LDA predicts that InSi (Fm-3m, #225) has a density of states N(E) averaged over approximately E_F ± 0.2 eV of 0.503 states/eV per atom and a ⟨v_F⟩ of 12.22 10⁵ m/s.

RPBE predicts that delta-NW (P-6m2, #187) has a density of states N(E) averaged over approximately E_F ± 0.2 eV of 0.538 states/eV per atom and a ⟨v_F⟩ of 6.811 10⁵ m/s.

PBEsol predicts that Ag2GeLi4Zn (R3m, #160) (+0.75% [0001] uniaxial strain) has a density of states N(E) averaged over approximately E_F ± 0.2 eV of 0.260 states/eV per atom, a strain-induced change in total energy of 0.210 meV/atom and a uniaxial tensile stress (negative in compression) of 0.760 GPa.

r2SCAN predicts that Sn (Fm-3m, #225) has a density of states N(E) averaged over approximately E_F ± 0.2 eV of 0.506 states/eV per atom, a ⟨v_F⟩ of 15.74 10⁵ m/s and a total energy relative to the beta-tin structure of 126.9 meV/atom.

LDA (VWN) predicts that D019 SnTi3 (P6_3/mmc, #194) has a density of states N(E) averaged over approximately E_F ± 0.2 eV of 1.042 states/eV per atom.

PBE predicts that AuInPd2 (Fm-3m, #225) (at p = 5 GPa) has a density of states N(E) averaged over approximately E_F ± 0.2 eV of 0.358 states/eV per atom and a ⟨v_F⟩ of 9.452 10⁵ m/s.

GFN1-xTB (tight binding) predicts that CSi (I-4m2, #119) (-2% biaxial strain parallel to (001)) has a density of states N(E) averaged over approximately E_F ± 0.2 eV of 0.287 states/eV per atom, a strain-induced change in total energy of 3.568 meV/atom and an average in-plane stress (tensile positive) of -2.933 GPa.

AM05 gives MnTe (P6_3/mmc, #194) (-1% biaxial strain parallel to (0001)) (remark: doubtful) a density of states N(E) averaged over approximately E_F ± 0.2 eV of 0.383 states/eV per atom.

PBE gives SnReS2Te2 (P-6m2) a density of states N(E) averaged over approximately E_F ± 0.2 eV of 0.556 states/eV per atom, a spin polarization around the Fermi energy of 6.55 % and a largest local spin magnetic moment μ_spin of 0.191 Bohr magnetons.

PBEsol predicts that HfW (Pm-3m, #221) (+1.6% biaxial strain parallel to (110)) has a density of states N(E) averaged over approximately E_F ± 0.2 eV of 1.563 states/eV per atom, a ⟨v_F⟩ of 5.001 10⁵ m/s, a strain-induced change in total energy of 7.743 meV/atom and an average in-plane stress (tensile positive) of 3.915 GPa.

WC predicts that Li2NPPb (P4/mmm, #123) has a density of states N(E) averaged over approximately E_F ± 0.2 eV of 0.527 states/eV per atom.

LDA predicts that Ni2SeS (P-6m2) (remark: doubtful: the average over energy may be far from the value at the Fermi level itself, and can even change the other way) has a density of states N(E) averaged over approximately E_F ± 0.2 eV of 0.608 states/eV per atom.

PBE+SOC predicts that CSi3 (C2, #5) has a density of states N(E) averaged over approximately E_F ± 0.2 eV of 0.255 states/eV per atom.

PBEsol gives Ag3BiGaNi3 (Pmm2, #25) (at p = 10 GPa) a density of states N(E) averaged over approximately E_F ± 0.2 eV of 0.570 states/eV per atom.

PBE predicts that C15 ZrV2 (Fd-3m) (on the lattice of ZrMo2) has a density of states N(E) averaged over approximately E_F ± 0.2 eV of 2.684 states/eV per atom.

vdW-DF-cx predicts that WPtS4 (P2/m) (at 1.5 GPa) has a density of states N(E) averaged over approximately E_F ± 0.2 eV of 0.478 states/eV per atom.

rev-vdW-DF2 gives O6RuSr2Ti (I4/m, #87) (+2.4% biaxial strain parallel to (001)) a density of states N(E) averaged over approximately E_F ± 0.2 eV of 0.284 states/eV per atom, a spin polarization around the Fermi energy of -62.95 % and a largest local spin magnetic moment μ_spin of 1.369 Bohr magnetons.

PBEsol gives HfNiSi2 (P4/mmm) a density of states N(E) averaged over approximately E_F ± 0.2 eV of 0.458 states/eV per atom and a ⟨v_F⟩ of 5.106 10⁵ m/s.

PW91 predicts that C2MoSi (P-4m2, #115) has a density of states N(E) averaged over approximately E_F ± 0.2 eV of 0.688 states/eV per atom and a ⟨v_F⟩ of 3.818 10⁵ m/s.

PBEsol predicts that ordered Sn0.5Si1.5GeC (Amm2, #38) has a density of states N(E) averaged over approximately E_F ± 0.2 eV of 0.220 states/eV per atom.

LDA gives ClPSc2 (Fmmm, #69) (at p = 6 GPa) a density of states N(E) averaged over approximately E_F ± 0.2 eV of 0.551 states/eV per atom.

PBE gives PtSeTe (P3m1) (at 0.5 GPa) a density of states N(E) averaged over approximately E_F ± 0.2 eV of 0.334 states/eV per atom and a ⟨v_F⟩ of 5.239 10⁵ m/s.

LDA predicts that Ag3Bi (P-6m2) has a density of states N(E) averaged over approximately E_F ± 0.2 eV of 0.368 states/eV per atom, a ⟨v_F⟩ of 8.845 10⁵ m/s and an energy difference ΔE with respect to the Pm-3m phase of 124.6 meV/atom.

PBE predicts that Bi2CuSn (C2/m, #12) (at p = 0.5 GPa) has a density of states N(E) averaged over approximately E_F ± 0.2 eV of 0.554 states/eV per atom and a ⟨v_F⟩ of 8.919 10⁵ m/s.

RPBE predicts that C2ScTlZn (P-4m2, #115) (remark: doubtful) has a density of states N(E) averaged over approximately E_F ± 0.2 eV of 0.266 states/eV per atom.

WC gives AgAl2Cu (Cm, #8) a density of states N(E) averaged over approximately E_F ± 0.2 eV of 0.335 states/eV per atom and a ⟨v_F⟩ of 9.348 10⁵ m/s.

PBE gives O5TiW (Amm2, #38) a density of states N(E) averaged over approximately E_F ± 0.2 eV of 0.080 states/eV per atom.

rev-vdW-DF2 predicts that ordered RuBr1.5I1.5 (Amm2, #38) (-1.2% biaxial strain parallel to (100)) has a density of states N(E) averaged over approximately E_F ± 0.2 eV of 0.774 states/eV per atom.

revPBE predicts that CoSe4V (Cmmm, #65) (at p = 5 GPa) has a density of states N(E) averaged over approximately E_F ± 0.2 eV of 0.699 states/eV per atom.

WC predicts that AlMn (Pm-3m, #221) (lattice fixed to that of MnPt) (remark: doubtful) has a density of states N(E) averaged over approximately E_F ± 0.2 eV of 1.015 states/eV per atom, a ⟨v_F⟩ of 2.904 10⁵ m/s and a spin polarization around the Fermi energy of -20.42 %.

PBEsol gives CoCuPt (P3m1, #156) (+1.5% biaxial strain parallel to (0001)) a density of states N(E) averaged over approximately E_F ± 0.2 eV of 1.020 states/eV per atom, a ⟨v_F⟩ of 3.389 10⁵ m/s, a spin polarization around the Fermi energy of -62.52 % and a largest local spin magnetic moment μ_spin of 1.815 Bohr magnetons.

PBE predicts that Au2PdPt (P2/m, #10) (+1.5% [001] uniaxial strain) has a density of states N(E) averaged over approximately E_F ± 0.2 eV of 0.661 states/eV per atom, a ⟨v_F⟩ of 4.819 10⁵ m/s, a strain-induced change in total energy of 1.680 meV/atom and a uniaxial tensile stress (negative in compression) of 1.945 GPa.